Computed values

ZnCa2O2Cl2 (I4/mmm, tetragonal), at a pressure of 15 GPa by PBE0@PBE -> calculated band gap 4.53 eV
NbTa2N3 (P3m1, trigonal) by DFT-PBEsol -> calculated band gap 0.00 eV